Computed values

When a surface O atom (bonded to 3 Hf, and to Hf of the adsorbate; 1.0 Å below the adsorbate-free surface's top heavy atom) beside the adsorbed product of the step (O)2Hf(NEtMe)2* + H2O → (O)2Hf(NEtMe)(OH)* + HNEtMe (earlier: Hf(NEtMe)4 binds at O-H and loses NEtMe as HNEtMe, then the grafted group loses NEtMe as HNEtMe to another O-H) on hydroxylated monoclinic HfO2(-111), with 2.3 terminal OH and 2.3 bridging OH per nm² (coverage 0.76 per nm²) is calculated with r2SCAN on r2SCAN+rVV10 geometries (remark: the product may have lower forms), the ground-state Bader charge of O is -1.36 e and the Q_Bader of O (final state, incl. core-hole charge) is -0.83 e.

We ran DFT (r2SCAN) on a pair made of substitutional fluorine on the oxygen site and a silicon vacancy defect in α-quartz SiO2 in P3221, trigonal (in the q = -1 charge state) and found that its QTAIM charge of a single O atom 1.9 Å away from the defect centre is -1.59 e, its QTAIM charge of a single O atom 2.3 Å away from the defect centre is -0.76 e, its QTAIM charge of a single O atom 2.6 Å away from the defect centre is -0.84 e, its QTAIM charge of a single Si atom 2.7 Å away from the defect centre is 3.19 e, its QTAIM charge of a single Si atom 2.8 Å away from the defect centre is 3.24 e and its mean Bader charge on 2 O atoms at 2.9 Å from the defect centre is -1.62 e.

We ran r2SCAN on r2SCAN+rVV10 geometries on a surface O atom (bonded to H and Al, and to Nb of the adsorbate; donating 2 H bonds to O; 0.4 Å above the adsorbate-free surface's top heavy atom) beside intact adsorbed NbF5 on hydroxylated α-Al2O3(0001) slab carrying 15.3 bridging OH groups per square nanometer of surface (coverage = 0.73/nm2) (remark: a bond of the surface opens) and found that its ground-state Bader charge of O is -1.42 e and its Q_Bader of O (final state, incl. core-hole charge) is -0.90 e.